Task: estimate the PET-OMat-S (machine-learned potential) result for a neutral missing niobium atom (next to 4 C and 2 N) in orthorhombic Nb2CN (Pmm2) (32-atom host supercell, chemical potentials taken from the elemental phases).
Answer: formation energy 5.1 eV

Task: estimate the PBE result for a nitrogen atom occupying an oxygen lattice site (4-fold site) in rhombohedral Zn2SnGeO6 (R3) (1/24 substitution).
Answer: lattice constant a 5.220 Å, lattice constant c 13.79 Å, mean distance from the doped site to its 4 nearest neighbours 2.121 Å and change in volume per atom 0.440 %

Task: estimate the PBEsol result for a selenium atom occupying an arsenic lattice site (next to 2 Al and 2 Ga) in tetragonal ordered Al0.5Ga0.5As (I-4m2) (1/16 substitution) (remark: doubtful).
Answer: substitution energy 0.2 eV

Task: estimate the r²SCAN result for the (100) facet of monoclinic Cd2ZnS3 (C2) (6.0 Å thin film).
Answer: ionization energy 6.2 eV